DFT results

compound & symmetry & case & method & remark & result \\
\hline
hexagonal Ga2S3 & P6_1 & point defect V_Ga, Wyckoff position 6a at (0.01, 0.33, 0), chemical potentials most favourable to the defect & r2SCAN with HSE06 band edges & further charges may be stable & formation energy with Fermi level at valence band top (charge -3) 6.74 eV \\
γ-TeO2 & - & point defect Cu_i, at the chemical potential limit most favorable to the defect & r2SCAN with HSE06 band edges & - & formation energy with Fermi level in mid gap 0.93 eV \\